DFT results

In2IrLa3 in Cmmm was studied in r²SCAN, where its N_5d(EF) of La in states/(eV·La atom) equals 1.06, its N_4f(EF) of La in states/(eV·La atom) equals 0.11, its N_5d(EF) of Ir in states/(eV·Ir atom) equals 0.25, its N_5s(EF) of In in states/(eV·In atom) equals 0.052 and its N_5p(EF) of In in states/(eV·In atom) equals 0.58.

RbBF4 in Cmcm was studied in r2SCAN shifted to the HSE06 gap, where its long-wavelength limit of the optical refractive index n∞ equals 1.31, its high-frequency relative permittivity equals 1.71, its index of refraction at 589 nm equals 1.31, its long-wavelength refractive-index anisotropy equals 0.005, its 589 nm birefringence equals 0.005 and its Abbe number Vd equals 140. As measured, RbBF4 (Pnma) has a refractive index of 1.333 (at 589 nm).

TlRb3Te2 in Ibam was studied in r2SCAN+rVV10 shifted to the HSE06 gap, where its calculated onset energy in excess of the band gap Eg equals 0.24 eV, its threshold energy for direct absorption of 10 per micrometer equals 2.55 eV, its direct-transition absorption coefficient α(589 nm) equals 3.3 per μm and its ideal solar cell efficiency for a 0.5 μm thick absorber with direct absorption only equals 21.7 %.

Within r2SCAN+U, FeSrSbO5 in C2/c is found to have a volume of 13.7 Å³ per atom.

Mg4RhZn in I4/mcm was studied in r²SCAN, where its EFG tensor eigenvalue Vzz for Mg equals 1.98 ×10²¹ V/m², its (Vxx − Vyy)/Vzz at the Mg site equals 0.98, its absolute value of the nuclear quadrupole coupling constant of magnesium equals 9.53 MHz, its position of the highest-frequency peak in the magnesium NQR spectrum equals 2.53 MHz, its EFG tensor eigenvalue Vzz for Rh equals -5.42 ×10²¹ V/m² and its (Vxx − Vyy)/Vzz at the Rh site equals 0.00.

TlHCl2 in I4/mcm was studied in r2SCAN+rVV10, where its EFG tensor eigenvalue Vzz for Cl equals 11.3 ×10²¹ V/m², its (Vxx − Vyy)/Vzz at the Cl site equals 0.10, its absolute value of the nuclear quadrupole coupling constant of chlorine equals 22.3 MHz and its position of the highest-frequency peak in the chlorine NQR spectrum equals 11.2 MHz.

Within r2SCAN with spin–orbit coupling, MoNb12O33 in P1 is found to have a spin splitting of the valence band of 1 meV and a conduction-band spin splitting Δc of 0.00 meV.

Within r²SCAN, LaCu2Sn2 in P21/m is found to have a number of electrons in occupied 5s states per Sn atom of 1.4, a normalized first moment of the occupied Sn 5s projected density of states about EF of -7.58 eV, a number of electrons in occupied 5p states per Sn atom of 3.0 and a normalized first moment of the occupied Sn 5p projected density of states about EF of -2.84 eV.

AgSrGe2 in P2_1/m was studied in r²SCAN, where its absorptive part ε2 of the interband dielectric function averaged from 800 to 2500 nm equals 15.

PuRbBrCl3 in C2/m was studied in r2SCAN+U, where its magnetic moment at the Pu site equals 4.71 μ_B.

Fe2Ti3VP6O24 in P1 was studied in r2SCAN+U, where its E_hull equals 6 meV/atom and its theoretical density equals 3.29 g/cm^3.

Within r2SCAN+U, Co2CrO5 in C2/c is found to have an electron effective mass along the a axis of 1.1 m_0 and an effective electron mass in the b direction of 4.1 m_0.

Within r²SCAN, RuFe2Mn in F-43m is found to have an unscreened Drude plasma energy of 3.29 eV, a lowest plasmon energy ħω_pl of 15.13 eV, a plasmonic FOM (−Re ε/Im ε) at 633 nm of 0.07, a percentage of solar radiation absorbed by an opaque slab of 36 %, a visible light transmittance of a 10 nm film of 14 % and an absorptive part ε2 of the interband dielectric function averaged from 800 to 2500 nm of 54.

Within r²SCAN, SnPdMg2 in P4/mmm is found to have a DOS at EF with SOC of 0.30 per eV per atom.

InBiS2 in P3m1 was studied in r2SCAN+rVV10, where its E_form equals -0.52 eV atom⁻¹.

W4LaO12 in Im-3m was studied in r2SCAN+U, where its magnetic moment equals 0.04 μB per atom.

FrZnBP2O8 in P-1 was studied in r²SCAN, where its volume equals 14.8 Å³ per atom.

Within r2SCAN+rVV10, HgSr4I8 in Cm is found to have a volume of 47.3 Å³ per atom.

Within r2SCAN+rVV10, SnNaSbBr6 in P4_2nm is found to have an EFG tensor eigenvalue Vzz for Sb of 1.44 ×10²¹ V/m², a (Vxx − Vyy)/Vzz at the Sb site of 0.69, an absolute value of the nuclear quadrupole coupling constant of antimony of 18.9 MHz and a position of the highest-frequency peak in the antimony NQR spectrum of 5.25 MHz.

Within r²SCAN, In4LaCa5 in P4/mmm is found to have an avg. Bader vol. (Ca) of 16.6 Å^3, an avg. Bader vol. (La) of 55.6 Å^3 and an avg. Bader vol. (In) of 42.6 Å^3.

HgPb2O2IBr in Cm was studied in r2SCAN+rVV10, where its calculated bandgap energy equals 2.23 eV.

Within HSE06, Ta4CrTe4 in Pbam is found to have a calculated bandgap energy of 0.00 eV.

RbRhVCl6 in P312 was studied in r2SCAN+U+rVV10 shifted to the HSE06 gap, where its no(589 nm) equals 2.82 and its refractive index at 589 nm for light polarized along c equals 1.86.

Within r²SCAN, RbIF4 in C2/c is found to have a shortest I–F bond length of 2.03 Å and a shortest Rb–F bond length of 2.90 Å.